Calculated properties

crystal; symmetry; system; theory; work function φ [eV]
V4CrCo(110) surface; P4/mmm; d_slab = 4.1 Å; HSE06; 4.46
V4W3(101) surface; I4/mmm; d_slab = 9.1 Å; v2-sregTM; 4.10
NpPd2Ge2(100) surface; I4/mmm; d_slab = 4.1 Å; HSE06; 4.30
BaPt3(11-20) surface; R-3m; d_slab = 9.1 Å; optPBE-vdW; 4.06